Simulation summary

parallel-stacked bilayer H-WTe2 (AbA BcB), registry given bottom first, anions in caps by rev-vdW-DF2 with spin-orbit coupling (remark: not checked against measurements) -> splitting between the two highest valence bands at K 75 meV, difference in mean electrostatic potential at the atomic sites (upper layer minus lower) -53.7 mV